DFT-r2SCAN predicts that a Si vacancy near the SiO2/4H-SiC(1-100) interface (on the 4H-SiC side, 5.5 Å from interface 1, site with 4 C nearest neighbors) (remark: one site in one model; shallow levels aren't counted; the defect moves or rebonds away from this site) has a stable charge with the Fermi level at the VBM of 4H-SiC of 2 e and a stable charge with the Fermi level at the CBM of 4H-SiC of -3 e.